[RPBE on r2SCAN geometries] NbSi₂ (niobium silicide) in P6₂22, Re_Nb defect, rich limits set by the pure elements or spontaneous vacancies, ignoring other compounds (remark: not checked against measurements): solution energy (Nb-rich, Re from bulk Re) = 0.90 eV, solution energy (Si-rich, Re from bulk Re) = -0.68 eV
[RPBE on r2SCAN geometries] TiTaN₂ (titanium tantalum nitride) in I4₁/amd, Be_N defect, an ordered alloy (remark: not checked against measurements): solution energy (against bulk Be and N2) = 3.18 eV
[RPBE on rescaled r2SCAN geometries] IrSi (iridium silicide) in Pnma, bound P–vacancy pair, with the vacancy on the Si site,, P next to 6 Ir and 2 Si, including the vacancy's formation, P taken from PH3 with release of H2, removed Si referred to the pure element (remark: not checked against measurements): solution energy (without zero-point energy) = 0.51 eV, solution energy (with zero-point energy from r2SCAN) = 0.34 eV
[optB86b-vdW on r2SCAN geometries] TaN (tantalum nitride) in P6̄m2, Ge_N defect (remark: not checked against measurements; may not be converged with the cell's size): solution energy (against bulk Ge and N2) = 6.92 eV